DFT results

Crystal & Symmetry & System & Method & Remark & Result \\
\hline
zinc-blende GaP & F-43m & gallium vacancy (VGa), net magnetization 1 μB (q = -2), 0 μB (q = -3) & DD-r2SCAN & such values missed their lab check & reorganisation energy λ for q = -2, starting at the q = -3 equilibrium geometry 0.21 eV; dimensionless Huang–Rhys coupling constant S for the defect relaxing in charge state -2 from its charge -3 geometry 12; energy of the effective phonon mode at charge -2, 1D configuration coordinate for the -2/-3 transition 16 meV; reorganisation energy λ for q = -3, starting at the q = -2 equilibrium geometry 0.30 eV; dimensionless Huang–Rhys coupling constant S for the defect relaxing in charge state -3 from its charge -2 geometry 16; energy of the effective phonon mode at charge -3, 1D configuration coordinate for the -2/-3 transition 18 meV \\
porous organosilicate glass (SiCOH) with two methyl groups to three Si (modelled as Si27C18O45H54) & - & reaction Si-CH3 + HBr → Si-Br + CH4 of one molecule with one Si-CH3 bond, at the bond with the lowest transition state found & r2SCAN on r2SCAN+rVV10 geometries & barely checked against measurements; the glass is a bond-switching model; probably about 0.2 eV too low, to judge by coupled cluster on molecules & barrier to reaction from the molecule's energetically most favourable state beside the bond 1.67 eV \\
vacancy on the Si site near the interface of the HfO2/SiO2 layers on Si(001) & - & interface 1: upper (001) face of Si next to SiO2, distance into Si: 7.2 Å, site coordination: 4 Si & HSE06 hybrid DFT & one site in one model; this method missed its lab check & isotropic Si-29 hyperfine coupling constant of the atom with the largest spin density, charge state +1 -297.5 MHz \\
a (001) superlattice of perovskite SrTiO3 and CaTiO3 & - & 1 and 3 cation planes in turn, stress-free, space group Pmc21, pseudocubic axes a ≤ b & DFT-LDA & not checked against measurements & length of lattice vector a 3.795 angstrom; cell length b 3.795 angstrom; lattice parameter c 3.783 angstrom; V/Z 54.49 Å^3; average cation–anion–cation bond angle between linked octahedra 156.3 degrees; maximum absolute deviation of the lattice angles α, β, γ from 90° 0.7 degrees \\
clean m-ZrO2(-111) & - & etch step *ZrCl + *O + HCl(g) → *ZrCl-Cl + *O-H, where Cl is shared with Zr (HCl splitting its H-Cl bond; once the site has reacted with 1 HCl), 1.33 nm² supercell & r2SCAN+rVV10 & not checked against measurements & reaction energy from the separated reactants to the product -0.84 eV \\
Si0.5Ge0.5(100)-(2×1), with one H on each dimer atom & - & band of the Hf-N stretch of N bonded to two C and Hf (mixed with the rock of CH3 bonded to C; 2 modes per cell) at the reacting site after the step Si-H* + Hf(NEtMe)4 → Si-Hf(NEtMe)3* + HNEtMe, 1.2 nm² cell & DFT (PBEsol) & one random arrangement of the alloy; the product may have lower forms & average bond length for the stretching mode 2.006 angstrom \\
Si–Si cleavage through NH3-assisted water attack on SiF3-SiH3 (a molecular model of silicon) in aqueous solution & - & 3 additional explicit water molecules, 1 M etchant, associative pathway, not the lowest path found & PBE0-D3(BJ)/SMD//B3LYP-D4 & this method missed its lab check & overall free-energy barrier ΔG‡ (25 °C, largest climb from the reactants or any earlier minimum) 73.9 kJ/mol \\
V_Ga near the interface of Al2O3 with the (110) face of In0.5Ga0.5As & - & 1.0 Å into the In0.5Ga0.5As from interface 1, the upper (110) face of In0.5Ga0.5As against Al2O3, site bonded to 3 As + 1 O & r2SCAN meta-GGA & one site in one model; the defect moves or rebonds away from this site; includes a wider rearrangement of the stack; not converged with the cell's size; the same calculation in HSE06 missed its lab check & effective correlation energy U for defect charge q = +2 -0.23 eV; effective correlation energy U for defect charge q = +1 0.92 eV; effective correlation energy U for defect charge q = 0 -0.61 eV \\
CCHCHC adsorbed on Rh(211) with an O precoverage of 5.6 nm⁻² & - & supercell area of 1.07 nm² & r2SCAN+rVV10//rev-vdW-DF2 & the same calculation in rev-vdW-DF2 missed its lab check on clean surfaces; the layer rearranges into a higher form than its reference, and a lower one may exist; the search may have missed a lower arrangement of the layer; the slab's lower magnetic state isn't used & reaction energy of formation from gaseous CH4 and gaseous H2 4.85 eV; shift in adsorption energy vs. the clean surface (positive if weaker) 0.84 eV \\
interstitial O near the a-Al2O3/a-InGa3Zn2O8 interface & - & 4.4 Å into the amorphous InGa3Zn2O8 from interface 1, bonded to 1 In + 2 O at charge +2, bonded to 1 Ga + 1 In + 1 Zn at charge -2, Fermi level at the VBM of amorphous InGa3Zn2O8, against O2 molecules & HISS & one site in one model; its depth differs with its charge; not checked against measurements & E_form(q = +2) -2.32 eV; E_form(q = +1) -0.90 eV \\
a-Ga-Zn-O (cation ratio Ga:Zn = 2:1) & - & O atom (bonded to 2 Ga and 1 Zn at 1.83 to 1.94 Å) (the lower in coupling of 2 such), quenched sample no. 3, free of defects & LAK on r2SCAN geometries & such values missed their lab check; a learned potential made the glass & ¹⁷O quadrupolar coupling constant C_Q 4.99 MHz \\
amorphous Ga2O3 & - & O atom (bonded to 3 Ga; to 4 Ga without the defect; 2.49 Å from the defect) at an O vacancy holding one H (charge -1; as H on metal; the missing O was bonded to 3 Ga; nearest metals Ga at 1.9 Å, Ga at 1.9 Å, Ga at 2.0 Å, Ga at 2.6 Å and Ga at 3.2 Å) & r2SCAN meta-GGA & such values missed their lab check; a learned potential made the glass; metals trap two of the electrons & ¹⁷O quadrupolar coupling constant C_Q 3.70 MHz; ηQ 0.77 \\
Ni segregated to the coincidence interface between Mo(110) and Ru(0001) & - & most open Mo site substituted, 1 solute/1.05 nm², supercell of 15:16 surface cells, relative rotation 24.7°, strain in Ru 3% and 0.9% & r2SCAN meta-GGA & not checked against measurements; an idealized interface, with no sites tried inside the Ru & energy change on moving the solute from a substitutional site in bulk Mo to the segregation site -0.66 eV \\
N4Si3 & P31c & α-Si3N4-type, tension along [10-10] under uniaxial stress & r2SCAN meta-GGA & - & lowest Γ-point optical phonon frequency at 17.5% tension (imaginary given as negative) 5.55 THz \\
HfO2:(La,H) in the polar Pca2₁ phase, 6.25% cation-site La and 3.12% anion-site H & - & σ = 0, Hf30La2O62H2 SQS (one configuration), monodomain, direction 1 = longest axis, direction 3 = +P defined from the fluorite structure & r2SCAN meta-GGA & not checked against measurements & stiffness coefficient C44 93 GPa; stiffness coefficient C55 83 GPa; stiffness coefficient C66 121 GPa \\
ZrSiO4 & I41/amd & Al on Si's site next to P on Si's site, charge +1, spin 1/2, about Cs symmetry, nucleus: Al with 4 O at 1.71 to 1.81 Å, part of the defect, 1.81 Å from the atom with the most spin & r2SCAN on HSE06 geometries & the isotropic part lacks core polarization & isotropic component of the aluminum-27 hyperfine interaction -22.9 MHz; ²⁷Al dipolar hyperfine coupling b (A∥ = a_iso + 2b) 1.11 MHz \\